First-principles data

[ωB97M-V//r2SCAN+rVV10] fluorine-passivated α-Al2O3(0001) with 15.3 fluorine atoms per nm², reaction Al* + F* + HI(g) → AlI* + HF(g) at a top Al atom (originally bonded to 3 O and 3 F), 1.37 nm² cell (remark: not checked against measurements): ΔE_uptake of the ligand = 1.78 eV
[ωB97M-V//r2SCAN+rVV10] GaF3(01-12) at its fivefold site, reaction Ga* + PMe3(g) → Ga(PMe3)* at a top Ga atom (originally bonded to 5 F), 2.01 nm² cell (remark: not checked against measurements): ΔE_uptake of the ligand = -2.53 eV
[HSE06-D3(BJ)//r2SCAN+rVV10] α-AlF3(01-12) at its fivefold site, reaction AlH2* + F* + SiH4(g) → AlH3* + SiH3F(g) at a top Al atom (originally bonded to 5 F), 1.92 nm² cell (remark: not checked against measurements): ΔE_uptake of the ligand = 1.10 eV
[RPBE//r2SCAN+rVV10] chlorinated monoclinic HfO2(-111), with 9.2 Cl per nm², reaction Hf* + CH3CN(g) → Hf(CH3CN)* at a top Hf atom (originally bonded to 4 O and 3 Cl), 1.31 nm² cell (remark: not checked against measurements; includes the strain of a crowded layer; may include a rearrangement of the surface): ΔE_uptake of the ligand = -2.87 eV